Simulation summary

DFT-r2SCAN predicts that MnPS$_3$ (manganese phosphorus trisulfide) (P2$_1$/c, No. 14) has a Mn 3d orbital occupancy per atom of 5.3, an occupied Mn 3d band centre relative to the VBM of -2.61 eV, a P 3p orbital occupancy per atom of 2.9, a S 3p orbital occupancy per atom of 4.7 and an occupied S 3p band centre relative to the VBM of -3.01 eV.
r2SCAN+rVV10 gives LiN$_4$H$_{12}$B (Pca2$_1$, No. 29) a B 2p orbital occupancy per atom of 2.8, an occupied B 2p band centre relative to the VBM of -0.84 eV, a N 2p orbital occupancy per atom of 3.9, an occupied N 2p band centre relative to the VBM of -3.92 eV, a H 1s orbital occupancy per atom of 0.6 and an occupied H 1s band centre relative to the VBM of -3.68 eV.
DFT-r2SCAN predicts that Pt$_6$RhLa$_2$B (R$\bar{3}$m, No. 166) has a La 5d orbital occupancy per atom of 2.0, an occupied La 5d band center relative to the Fermi level of -3.05 eV, a La 4f orbital occupancy per atom of 0.2, an occupied La 4f band center relative to the Fermi level of -2.33 eV, a Rh 4d orbital occupancy per atom of 8.3 and an occupied Rh 4d band center relative to the Fermi level of -2.14 eV.
DFT-r2SCAN gives NbZrBi$_3$O$_9$ (P2$_1$, No. 4) a Bi 6s orbital occupancy per atom of 1.8, an occupied Bi 6s band centre relative to the VBM of -7.93 eV, a Bi 6p orbital occupancy per atom of 1.3, an occupied Bi 6p band centre relative to the VBM of -3.41 eV, a Zr 4d orbital occupancy per atom of 1.8 and an occupied Zr 4d band centre relative to the VBM of -3.21 eV.
DFT-r2SCAN gives InRh$_2$Mg (P4/mmm, No. 123) a Rh 4d orbital occupancy per atom of 8.6, an occupied Rh 4d band center relative to the Fermi level of -1.97 eV, an In 5s orbital occupancy per atom of 1.1, an occupied In 5s band center relative to the Fermi level of -6.40 eV, an In 5p orbital occupancy per atom of 2.3 and an occupied In 5p band center relative to the Fermi level of -3.36 eV.
DFT-r2SCAN predicts that ZrTi2Ni2Pd2As4 (Pm) has a Zr 4d orbital occupancy per atom of 3.1, an occupied Zr 4d band center relative to the Fermi level of -3.15 eV, a Ti 3d orbital occupancy per atom of 2.9, an occupied Ti 3d band center relative to the Fermi level of -2.28 eV, a Ni 3d orbital occupancy per atom of 8.9 and an occupied Ni 3d band center relative to the Fermi level of -2.41 eV.
r2SCAN+U gives Ba2CuMnAl2F14 (C2/c) a Ba 5p orbital occupancy per atom of 5.9, an occupied Ba 5p band centre relative to the VBM of -10.66 eV, a Cu 3d orbital occupancy per atom of 9.1, an occupied Cu 3d band centre relative to the VBM of -1.80 eV, a Mn 3d orbital occupancy per atom of 5.1 and an occupied Mn 3d band centre relative to the VBM of -1.76 eV.
r2SCAN+U gives W$_2$InO$_2$F$_6$ (Cm, No. 8) an In 5s orbital occupancy per atom of 1.8, an occupied In 5s band center relative to the Fermi level of -2.42 eV, an In 5p orbital occupancy per atom of 0.4, an occupied In 5p band center relative to the Fermi level of -5.03 eV, a W 5d orbital occupancy per atom of 3.3 and an occupied W 5d band center relative to the Fermi level of -5.30 eV.
DFT-r2SCAN predicts that Cs3Bi(PO4)2 (P-3m1) has a P 3p orbital occupancy per atom of 1.1, an occupied P 3p band centre relative to the VBM of -4.62 eV, an O 2p orbital occupancy per atom of 5.1 and an occupied O 2p band centre relative to the VBM of -2.34 eV.
DFT-r2SCAN predicts that Ga$_4$CuPtSr$_2$ (Amm2, No. 38) has a Ga 4p orbital occupancy per atom of 2.5 and an occupied Ga 4p band center relative to the Fermi level of -2.76 eV.
DFT-r2SCAN gives Rh$_5$Zr$_4$Y (P4/mmm, No. 123) an Y 4d orbital occupancy per atom of 2.0, an occupied Y 4d band center relative to the Fermi level of -2.36 eV, a Zr 4d orbital occupancy per atom of 2.9, an occupied Zr 4d band center relative to the Fermi level of -3.11 eV, a Rh 4d orbital occupancy per atom of 8.3 and an occupied Rh 4d band center relative to the Fermi level of -3.12 eV.
DFT-r2SCAN predicts that USc$_2$Ra$_3$O$_9$ (P$\bar{3}$m1, No. 164) has a Sc 3d orbital occupancy per atom of 1.2, an occupied Sc 3d band centre relative to the VBM of -2.05 eV, a U 6d orbital occupancy per atom of 1.9, an occupied U 6d band centre relative to the VBM of -3.31 eV, a U 5f orbital occupancy per atom of 2.5 and an occupied U 5f band centre relative to the VBM of -2.08 eV.
r2SCAN+U predicts that GaMoO3 (C2/c) has a Ga 4s orbital occupancy per atom of 0.5, an occupied Ga 4s band centre relative to the VBM of -7.20 eV, a Ga 4p orbital occupancy per atom of 0.7, an occupied Ga 4p band centre relative to the VBM of -5.07 eV, a Mo 4d orbital occupancy per atom of 4.0 and an occupied Mo 4d band centre relative to the VBM of -2.92 eV.
DFT-r2SCAN gives Ga$_2$MnTeS$_3$ (P1, No. 1) a Mn 3d orbital occupancy per atom of 5.3, an occupied Mn 3d band centre relative to the VBM of -2.68 eV, a Ga 4s orbital occupancy per atom of 1.0, an occupied Ga 4s band centre relative to the VBM of -7.53 eV, a Ga 4p orbital occupancy per atom of 1.7 and a Te 5s orbital occupancy per atom of 1.7.
DFT-r2SCAN predicts that Cs2AmO2F4 (C2/m) has a Cs 5p orbital occupancy per atom of 5.9, an occupied Cs 5p band centre relative to the VBM of -5.62 eV, an Am 6d orbital occupancy per atom of 1.4, an occupied Am 6d band centre relative to the VBM of -3.44 eV, an Am 5f orbital occupancy per atom of 5.8 and an occupied Am 5f band centre relative to the VBM of -1.53 eV.
r2SCAN+U predicts that VHfSi$_2$O$_7$ (C2, No. 5) has a Hf 5d orbital occupancy per atom of 1.6, an occupied Hf 5d band centre relative to the VBM of -6.42 eV, a V 3d orbital occupancy per atom of 3.4, an occupied V 3d band centre relative to the VBM of -0.72 eV, a Si 3p orbital occupancy per atom of 0.9 and an occupied Si 3p band centre relative to the VBM of -7.24 eV.